BiI$_{6}$Sb (R3), two-dimensional structure, 2 layers by PBE+D3(BJ) → cleavage energy 0.22 J/m2
4H-SnS2 (P63mc), sheet, 2 layers by PBE+D3(BJ) → cleavage energy 0.33 J/m2
BiSbTe$_{3}$ (R3m), two-dimensional structure, 3 layers by PBE+D3(BJ) → cleavage energy 0.47 J/m2
Ga2TeSe (R3m), sheet, 4 layers by rVV10 → cleavage energy 0.36 J/m2
Bi$_{2}$GeI$_{2}$ (R$\bar{3}$m), two-dimensional structure, 1 layer by DFT-LDA → cleavage energy 0.16 J/m2
CdI2-type I$_{2}$Mn, two-dimensional structure, 1 layer by DFT-LDA (remark: not the ground state) → cleavage energy 0.14 J/m2
FH$_{3}$O (Pnma), two-dimensional structure, 1 layer by SevenNet-0+D3(BJ) (machine-learned potential) → cleavage energy 0.19 J/m2
SSe$_{3}$W$_{2}$ (Cm), two-dimensional structure, 2 layers by PET-MAD-S 1.6+D3(BJ) (machine-learned potential) → cleavage energy 0.48 J/m2
SnSb2Se2Te2 (R3m), sheet, 1 layer by DFT-LDA → cleavage energy 0.32 J/m2
CdGeBr6 (R3), sheet, 1 layer by SevenNet-0+D3(BJ) (machine-learned potential) → cleavage energy 0.15 J/m2
bulk Janus 3R-MoSSe, two-dimensional structure, 4 layers by PET-OMAD-S+D3(BJ) (machine-learned potential) → cleavage energy 0.93 J/m2
Sb2Se3 (Pnma), sheet, 2 layers by PBE+D3(BJ) → cleavage energy 0.56 J/m2